First-principles data

- lanthanum rhodium silicide LaRhSi [P4/nmm]: r2SCAN real permittivity ε′ at 633 nm 3.6, imaginary part of the relative permittivity at 633 nm 13
- Ba-Pd-Ga compound Ba3Pd7Ga2 [R-3m]: r2SCAN real permittivity ε′ at 633 nm 1.7, imaginary part of the relative permittivity at 633 nm 17